{"compound": "NaAuSe", "space_group": "Fddd", "method": "r2SCAN+rVV10", "calculated density [g/cm3]": 6.62, "signed distance to the hull of all other phases (positive above) [meV per atom]": 26, "cohesive energy E_c [eV atom⁻¹]": 3.22}
{"compound": "Rb2PtAs2", "space_group": "Cmcm", "method": "GGA-PBE", "cell volume per atom [Å³/atom]": 32.1}
{"compound": "CaPd2Zn3", "space_group": "P6/mmm", "method": "r²SCAN", "cell volume per atom [Å³/atom]": 17.3}
{"compound": "Ta5Zn18", "space_group": "P4/mmm", "system": "no spin", "method": "r²SCAN", "calculated density [g/cm3]": 10.04, "cohesive energy E_c [eV atom⁻¹]": 2.92, "D(E_F) [per eV per atom]": 0.256}